Task: estimate the DFT-r2SCAN result for an O atom (bonded to 2 Ga and 1 Zn; 3.57 Å from the defect) at interstitial H (charge -1; as a hydroxyl; nearest metals Ga at 2.5 Å, Ga at 2.5 Å, Ga at 2.6 Å, Ga at 3.0 Å and Ga at 3.1 Å) in amorphous Ga-Zn oxide (Ga:Zn = 2:1) (remark: such values missed their lab check; a learned potential made the glass; metals trap two of the electrons; includes a lasting rearrangement of the glass).
Answer: quadrupole coupling C_Q of ¹⁷O 5.41 MHz and field-gradient asymmetry η 0.31

Task: estimate the LAK on r2SCAN geometries result for an O atom (bonded to 1 Ga and 3 Zn; 2.56 Å from the defect) at interstitial H (charge -1; as a hydroxyl; nearest metals Zn at 2.4 Å, Zn at 2.4 Å, Zn at 2.4 Å, Ga at 2.6 Å and In at 2.7 Å) in amorphous multicomponent oxide with In, Ga and Zn cations in a mole ratio of 1:3:2 (remark: such values missed their lab check; a learned potential made the glass; metals trap two of the electrons, and in HSE06 such forms are almost never as stable as charge +1; includes a lasting rearrangement of the glass).
Answer: quadrupole coupling C_Q of ¹⁷O -3.14 MHz

Q: What does DFT-r2SCAN give for an O atom (bonded to 1 In and 3 Zn at 1.96 to 2.17 Å) in amorphous multicomponent oxide with In, Ga and Zn cations in a mole ratio of 1:1:4 (defect-free quenched configuration #6) (remark: such values missed their lab check; a learned potential made the glass; the sign means little, as η is near 1)?
A: The quadrupole coupling C_Q of ¹⁷O is -2.39 MHz and the field-gradient asymmetry η is 0.94.

Q: What does HSE06 on r2SCAN geometries give for an O atom (bonded to 2 In and 1 Ga; 2.68 Å from the defect) at an O vacancy holding one H (charge -1; as H on metal; the missing O was bonded to 1 In and 2 Ga; nearest metals Ga at 1.7 Å, In at 2.0 Å, Ga at 3.0 Å, Ga at 3.5 Å and Ga at 3.5 Å) in amorphous In-Ga oxide (In:Ga = 1:1) (remark: such values missed their lab check; a learned potential made the glass; it may ionize in a larger cell; metals trap two of the electrons, and in HSE06 such forms are almost never as stable as charge +1; includes a lasting rearrangement of the glass)?
A: The quadrupole coupling C_Q of ¹⁷O is 4.97 MHz.

Task: estimate the DFT-r2SCAN result for an O atom (bonded to 1 In and 2 Zn at 1.91 to 2.12 Å) in amorphous In-Ga-Zn oxide (In:Ga:Zn = 5:1:6) (defect-free, quenched sample 6) (remark: such values missed their lab check; a learned potential made the glass).
Answer: quadrupole coupling C_Q of ¹⁷O 3.51 MHz and field-gradient asymmetry η 0.58

Task: estimate the HSE06 on r2SCAN geometries result for an O atom (bonded to 4 Zn; 3.57 Å from the defect) at an O vacancy (charge 0; the missing O was bonded to 1 Ga and 3 Zn; nearest metals Zn at 1.5 Å, Ga at 1.6 Å, Zn at 2.0 Å, Zn at 2.7 Å and Zn at 3.5 Å) in amorphous multicomponent oxide with In, Ga and Zn cations in a mole ratio of 1:3:6 (remark: such values missed their lab check; a learned potential made the glass).
Answer: quadrupole coupling C_Q of ¹⁷O -1.97 MHz

Q: What does DFT-r2SCAN give for an O atom (neighbours Zn at 2.01 Å (which has 4 O), In at 2.09 Å (5 O), In at 2.14 Å (6 O), Zn at 2.16 Å (3 O); 2.92 Å from the defect) at an O vacancy with one H 2.8 Å away (charge -1; as H on metal; the missing O was bonded to 2 Ga and 2 Zn; the metals nearest to the vacant site are Ga at 1.5 Å, Ga at 1.6 Å, Zn at 2.5 Å, Zn at 2.8 Å and Ga at 3.6 Å) in low-density amorphous InGaZnO4 (5.24 g/cm³) (remark: such values missed their lab check; a learned potential made the glass; metals trap two of the electrons, and in HSE06 such forms are almost never as stable as charge +1)?
A: The quadrupole coupling C_Q of ¹⁷O is 2.53 MHz and the field-gradient asymmetry η is 0.81.

Q: What does LAK on r2SCAN geometries give for an O atom (bonded to 4 In; 3.13 Å from the defect) at an O vacancy (charge 0; the missing O was bonded to 3 In; nearest metals In at 1.3 Å, In at 1.7 Å, In at 3.4 Å, Zn at 3.5 Å and In at 3.5 Å) in a-InZnO (In:Zn = 2:1) (remark: such values missed their lab check; a learned potential made the glass; the structure isn't a minimum in HSE06; it may ionize in a larger cell; includes a lasting rearrangement of the glass)?
A: The quadrupole coupling C_Q of ¹⁷O is 2.36 MHz.

Task: estimate the DFT-r2SCAN result for an O atom (neighbours Ga at 1.87 Å (which has 4 O), Ga at 1.87 Å (4 O), Zn at 1.97 Å (4 O); 2.53 Å from the defect) at an O vacancy (charge 0; the missing O was bonded to 2 Ga and 1 Zn; nearest metals Ga at 1.4 Å, Ga at 1.6 Å, Zn at 2.3 Å, Ga at 2.8 Å and Ga at 3.2 Å) in a-GaZnO (Ga:Zn = 5:1) (remark: such values missed their lab check; a learned potential made the glass).
Answer: quadrupole coupling C_Q of ¹⁷O 5.16 MHz and field-gradient asymmetry η 0.41

Task: estimate the DFT-r2SCAN result for an O atom (bonded to 2 In, 1 Ga and 1 Zn; 2.70 Å from the defect) at interstitial H (charge -1; as H on metal; nearest metals Ga at 1.6 Å, In at 2.9 Å, In at 3.1 Å, Zn at 3.2 Å and In at 3.3 Å) in amorphous multicomponent oxide with In, Ga and Zn cations in a mole ratio of 10:1:1 (remark: such values missed their lab check; a learned potential made the glass; the structure isn't a minimum in HSE06; usually not the lowest form at this charge).
Answer: quadrupole coupling C_Q of ¹⁷O -1.75 MHz and field-gradient asymmetry η 0.45

Task: estimate the LAK on r2SCAN geometries result for an O atom (bonded to 4 Zn; 2.80 Å from the defect) at interstitial H (charge +1; as a hydroxyl; nearest metals Zn at 2.4 Å, Zn at 2.5 Å, Zn at 2.6 Å, Zn at 2.8 Å and Zn at 2.8 Å) in a-GaZnO (Ga:Zn = 1:5) (remark: such values missed their lab check; a learned potential made the glass).
Answer: quadrupole coupling C_Q of ¹⁷O 1.91 MHz

Q: What does HSE06 on r2SCAN geometries give for an O atom (bonded to 1 In and 3 Zn; 3.55 Å from the defect) at an O vacancy holding one H (charge -1; as H on metal; the missing O was bonded to 4 Zn; nearest metals Zn at 1.8 Å, Zn at 1.8 Å, Zn at 2.0 Å, Zn at 2.1 Å and Zn at 2.9 Å) in amorphous In-Zn oxide (In:Zn = 1:2) (remark: such values missed their lab check; a learned potential made the glass; it may ionize in a larger cell; metals trap two of the electrons, and in HSE06 such forms are almost never as stable as charge +1)?
A: The quadrupole coupling C_Q of ¹⁷O is -1.02 MHz.

Task: estimate the DFT-r2SCAN result for an O atom (bonded to 1 In and 2 Ga; 2.95 Å from the defect) at interstitial H (charge -1; as a hydroxyl; nearest metals Ga at 2.3 Å, In at 2.8 Å, In at 2.8 Å, In at 2.9 Å and Ga at 2.9 Å) in amorphous In-Ga-Zn oxide (In:Ga:Zn = 2:3:1) (remark: such values missed their lab check; a learned potential made the glass; metals trap two of the electrons, and in HSE06 such forms are almost never as stable as charge +1; includes a lasting rearrangement of the glass).
Answer: quadrupole coupling C_Q of ¹⁷O 5.09 MHz and field-gradient asymmetry η 0.31

Q: What does DFT-r2SCAN give for an O atom (bonded to 1 In and 2 Ga; 2.87 Å from the defect) at an O vacancy (charge 0; the missing O was bonded to 3 Ga; nearest metals Ga at 1.4 Å, Ga at 1.7 Å, Ga at 2.8 Å, Ga at 3.1 Å and Ga at 3.3 Å) in amorphous In-Ga oxide (In:Ga = 1:5) (remark: such values missed their lab check; a learned potential made the glass; includes a lasting rearrangement of the glass)?
A: The quadrupole coupling C_Q of ¹⁷O is 6.16 MHz and the field-gradient asymmetry η is 0.18.

Q: What does DFT-r2SCAN give for an O atom (bonded to 2 Ga and 1 Zn; 3.61 Å from the defect) at an O vacancy with one H 2.5 Å away (charge -1; as H on metal; the missing O was bonded to 1 Ga and 2 Zn; the metals nearest to the vacant site are Ga at 1.6 Å, Zn at 1.7 Å, Zn at 2.2 Å, Ga at 2.9 Å and Ga at 3.3 Å) in a-GaZnO (Ga:Zn = 1:1) (remark: such values missed their lab check; a learned potential made the glass; metals trap two of the electrons)?
A: The quadrupole coupling C_Q of ¹⁷O is -3.84 MHz and the field-gradient asymmetry η is 0.83.

Task: estimate the HSE06 on r2SCAN geometries result for an O atom (bonded to 4 Zn; 2.70 Å from the defect) at an O vacancy holding one H (charge -1; as H on metal; the missing O was bonded to 1 Ga and 3 Zn; nearest metals Ga at 1.8 Å, Zn at 2.1 Å, Zn at 2.2 Å, Zn at 2.8 Å and Zn at 3.2 Å) in amorphous Ga-Zn oxide (Ga:Zn = 1:2) (remark: such values missed their lab check; a learned potential made the glass; metals trap two of the electrons, and in HSE06 such forms are almost never as stable as charge +1).
Answer: quadrupole coupling C_Q of ¹⁷O -2.71 MHz